r2SCAN meta-GGA run on orthorhombic Pd5AgAs2 (Immm) finished: Pd 4d PDOS at E_F (states/eV/Pd atom) = 0.33, Ag 4d PDOS at E_F (states/eV/Ag atom) = 0.065, As 4s PDOS at E_F (states/eV/As atom) = 0.064, As 4p PDOS at E_F (states/eV/As atom) = 0.55
r2SCAN+U run on monoclinic BaTiF5 (C2/c) finished: electron mass parallel to the c-axis = 20 m_e
r2SCAN meta-GGA run on Sr7Re4O19 (C2/m) finished: effective mass of electrons along the crystallographic b axis = 0.90 m_e, m_e* (5° from a*) = 9.1 m_e, effective electron mass at 5° to the c direction = 16 m_e
r2SCAN meta-GGA run on SrMg9Ir2 (I41/amd) finished: optical absorption per unit volume of a small spherical particle in water between 400 and 700 nm = 19 μm²/μm³, optical absorption per unit volume of a small spherical particle in water between 700 and 1350 nm = 4.5 μm²/μm³
r2SCAN meta-GGA run on monoclinic Ti2Ta3Nb2 (C2/m) finished: real part of the relative permittivity at 633 nm = -4.7, imaginary part of the dielectric constant at a wavelength of 633 nm = 11
r2SCAN+rVV10 shifted to the HSE06 gap run on Rb2HfS4 (Pbca) finished: n_a(589 nm) = 2.37, n_b(589 nm) = 2.27, refractive index along the c axis at 589 nm = 2.18
r2SCAN meta-GGA run on cubic RuIrCuSi (F-43m) finished: real part of the relative permittivity at 633 nm = 0.16, imaginary part of the dielectric constant at a wavelength of 633 nm = 12
HSE06 hybrid DFT run on cubic Hg3ZnS4 (P-43m) finished: calculated smallest direct gap = 1.04 eV, calculated energy gap including spin-orbit interaction = 1.04 eV, calculated SOC-corrected minimum direct gap = 1.04 eV
r2SCAN+U run on monoclinic Ag3UBr2F6 (C2/m) finished: net spin moment = 0.1 Bohr magnetons per atom
r2SCAN+rVV10 run on orthorhombic La7Co2Bi3 (Cmmm) finished: net spin moment = 0.1 Bohr magnetons per atom
r2SCAN meta-GGA run on tetragonal CaRhPdSn2 (P4/nmm) finished: Rh 4d PDOS per atom integrated over occupied states = 8.5, E_F-referenced center of mass of the occupied Rh 4d partial DOS = -2.39 eV, Pd 4d PDOS per atom integrated over occupied states = 9.4, E_F-referenced center of mass of the occupied Pd 4d partial DOS = -3.41 eV, Sn 5s PDOS per atom integrated over occupied states = 1.4, E_F-referenced center of mass of the occupied Sn 5s partial DOS = -7.70 eV
r2SCAN+rVV10 run on trigonal germanium phosphide (P-3m1) finished: Bader partial charge averaged over Ge sites = 0.52 e, Bader partial charge averaged over P sites = -0.52 e
r2SCAN meta-GGA run on orthorhombic MgMnSn (Pnma) finished: absolute value of the spin moment μ_S at the Mn site (SOC included) = 4.00 μ_B
r2SCAN meta-GGA run on Fe2WAl (Fm-3m) finished: interband imaginary permittivity ε″ at 3 eV = 26, interband imaginary permittivity ε″ at 5 eV = 9.1
r2SCAN+rVV10 run on monoclinic CsRhNpS3 (P2_1/m) finished: largest spin magnetic moment in an atom-centered sphere = 3.16 μ_B
r2SCAN meta-GGA run on rhombohedral NaSr3TaS6 (R-3c) finished: absolute value of the nuclear quadrupole coupling constant of strontium = 28.1 MHz, highest ν_NQR(Sr) = 4.66 MHz, principal EFG component V_zz at the Ta site = -1.00 ×10²¹ V/m², asymmetry parameter η of the Ta EFG tensor = 0.00, absolute value of the nuclear quadrupole coupling constant of tantalum = 76.5 MHz, highest ν_NQR(Ta) = 16.4 MHz
r2SCAN meta-GGA run on AgCu2MgO2(SeO4)2 (P1) finished: bulk-to-shear modulus ratio = 2.53, compressional wave velocity = 4.17 km/s, transverse sound velocity = 2.12 km/s, Debye-averaged speed of sound = 2.38 km/s, Debye temperature (Θ_D) = 299 K, glass limit of κ_lat = 0.83 W/mK
r2SCAN meta-GGA run on Sc2PtSb (Amm2) finished: mean imaginary dielectric constant ε₂ due to interband transitions at wavelengths of 800 to 2500 nm = 16
r2SCAN+U shifted to the HSE06 gap run on FeAl2TeO8 (Cmmm) finished: n_a(589 nm) = 2.40, n_b(589 nm) = 2.06, refractive index along the c axis at 589 nm = 2.26
r2SCAN meta-GGA run on hexagonal SrLa2Au6 (P6/mmm) finished: optical absorption per unit volume of a small spherical particle in water between 400 and 700 nm = 30 μm²/μm³, optical absorption per unit volume of a small spherical particle in water between 700 and 1350 nm = 7.2 μm²/μm³
r2SCAN meta-GGA run on monoclinic Ca4RuIr2 (C2/m) finished: real part of the relative permittivity at 633 nm = 5.1, imaginary part of the dielectric constant at a wavelength of 633 nm = 16
r2SCAN+U run on orthorhombic LaYTi2O6 (Pmc2_1) finished: valence-band separation E_v1 − E_v2 within the VBM spin channel = 0.00 eV
r2SCAN+rVV10 shifted to the HSE06 gap run on triclinic C7H9Cl3GaN (P-1) finished: energy at which direct absorption first reaches 1 per micrometre = 4.78 eV, calculated blueshift of the absorption onset from the bandgap = 0.00 eV, energy at which direct absorption first reaches 10 per micrometre = 4.81 eV, direct-transition absorption coefficient α(589 nm) = 0.00 per μm, theoretical maximum power conversion efficiency of a 0.5 μm thick solar cell from direct absorption = 0.0 %
r2SCAN shifted to the HSE06 gap run on triclinic SrNpO2(SeO3)2 (P-1) finished: zero-frequency electronic refractive index = 1.83, optical dielectric constant = 3.36, index of refraction n for 589 nm light = 1.87, birefringence in the long-wavelength limit = 0.074, birefringence Δn at 589 nm = 0.091, Abbe number = 27